Simulation summary

r²SCAN gives AuMgBi [P3m1] a density of states within about 0.2 eV of the Fermi level of 0.373 states/eV per atom, a mean Fermi velocity of 8.786 10⁵ m/s, an elastic constant C11 of 67.31 GPa, an elastic constant C12 of 31.00 GPa, an elastic constant C13 of 34.46 GPa and an elastic constant C33 of 35.21 GPa.

r²SCAN+rVV10 predicts that ZrZn2Ge [I4/mmm] has a density of states within about 0.2 eV of the Fermi level of 0.445 states/eV per atom and a mean Fermi velocity of 5.324 10⁵ m/s.

HSE06 gives β-Ti3Au [Pm-3n] a density of states within about 0.2 eV of the Fermi level of 0.619 states/eV per atom.

MS0 gives SrPt2SiAl [I-4m2] a density of states within about 0.2 eV of the Fermi level of 0.441 states/eV per atom.

LDA gives TiMo4Al3 [I4/mmm] a density of states within about 0.2 eV of the Fermi level of 0.633 states/eV per atom.

optB86b-vdW gives TiNbGe [I4/mmm] (on the lattice of TiVGe) a density of states within about 0.2 eV of the Fermi level of 0.472 states/eV per atom.

rev-vdW-DF2 gives LuZr4 [I4/m] (on the lattice of ScZr4) a density of states within about 0.2 eV of the Fermi level of 1.482 states/eV per atom.

GGA-PBEsol gives Zr5Mo [C2/m] a density of states within about 0.2 eV of the Fermi level of 1.299 states/eV per atom, a shear modulus (Hill average) of 39.16 GPa, a Young's modulus (Hill average) of 104.3 GPa, a Poisson's ratio (Hill average) of 0.332, a longitudinal speed of sound in a polycrystal of 4.611 km/s and a transverse speed of sound in a polycrystal of 2.311 km/s.

HSE06 predicts that Ti4ZnInN2 [P-6m2] (-2% uniaxial strain along [1-100]) has a density of states within about 0.2 eV of the Fermi level of 0.358 states/eV per atom, an energy relative to the unstrained cell of 4.721 meV/atom and a uniaxial stress, positive in tension of -5.133 GPa.

rev-vdW-DF2 gives NbVMo2 [Fm-3m] a density of states within about 0.2 eV of the Fermi level of 0.675 states/eV per atom and a mean Fermi velocity of 6.790 10⁵ m/s.

BEEF-vdW gives ZrWN [Imma] (in the TiWN lattice) a density of states within about 0.2 eV of the Fermi level of 0.378 states/eV per atom.

HSE06 predicts that Pb2SiGe3 [Cm] (in the Sn2SiGe3 lattice) has a density of states within about 0.2 eV of the Fermi level of 0.024 states/eV per atom.

HSE06 gives Sn5Pb4Si [R3m] a density of states within about 0.2 eV of the Fermi level of 0.140 states/eV per atom.

HSE06 predicts that VRu2Zn [P4/mmm] (at 4 gigapascals) has a density of states within about 0.2 eV of the Fermi level of 0.456 states/eV per atom and a mean Fermi velocity of 4.790 10⁵ m/s.

r²SCAN+D3(BJ) gives NiSe2 (nickel diselenide) [P-3m1] (biaxial ε∥ = -2.4%, (0001) plane) a density of states within about 0.2 eV of the Fermi level of 0.445 states/eV per atom, a mean Fermi velocity of 4.915 10⁵ m/s, an energy relative to the unstrained cell of 13.20 meV/atom and a mean in-plane stress, positive in tension of -4.843 GPa.

LDA predicts that ScHfAu2 [I4/mmm] (in the ScHfIr2 lattice) has a density of states within about 0.2 eV of the Fermi level of 0.923 states/eV per atom and a mean Fermi velocity of 4.528 10⁵ m/s.

r²SCAN-L gives WVS3Se [P3m1] (+0.5% biaxial strain in the (0001) plane) a density of states within about 0.2 eV of the Fermi level of 0.261 states/eV per atom, a spin polarisation near the Fermi level of -72.02 % and a largest spin moment on one atom of 0.913 μB.

GGA-PBEsol gives TaTiSi2As2 [P4mm] (in the TaVSi2As2 lattice) a density of states within about 0.2 eV of the Fermi level of 0.264 states/eV per atom, a Drude plasma energy (mean over directions) of 3.685 eV, a Drude plasma energy (in the basal plane) of 4.224 eV, a Drude plasma energy (along c) of 2.247 eV, a resistivity times mean free path, ρλ (mean over directions) of 19.53 10⁻¹⁶ Ω m² and a resistivity times mean free path, ρλ (in the basal plane) of 15.05 10⁻¹⁶ Ω m².

optB88-vdW predicts that Sc3CoAl3Sn2 [P-62m] has a density of states within about 0.2 eV of the Fermi level of 0.390 states/eV per atom.

r²SCAN predicts that V3C2N [Immm] has a density of states within about 0.2 eV of the Fermi level of 0.610 states/eV per atom.

r²SCAN predicts that YAgGa2Al [I-4m2] has a density of states within about 0.2 eV of the Fermi level of 0.195 states/eV per atom, a shear modulus (Hill average) of 56.39 GPa, a Young's modulus (Hill average) of 140.1 GPa, an elastic constant C11 of 156.4 GPa, an elastic constant C12 of 48.51 GPa and an elastic constant C13 of 56.12 GPa.

GGA-PBEsol predicts that Ni2InAuSn2 [P-4m2] (in the Cu2InAuSn2 lattice) has a density of states within about 0.2 eV of the Fermi level of 0.532 states/eV per atom.

r²SCAN gives SrNiRuGe2 [I-4m2] (+3% (001) biaxial strain, out-of-plane dimension fixed) a density of states within about 0.2 eV of the Fermi level of 0.457 states/eV per atom, an energy relative to the unstrained cell of 24.22 meV/atom and a mean in-plane stress, positive in tension of 6.244 GPa.

HSE06 gives Pd3Cu5 [Cmmm] (uniaxial strain ∥ [001]: +0.8%) (remark: doubtful) a density of states within about 0.2 eV of the Fermi level of 0.238 states/eV per atom.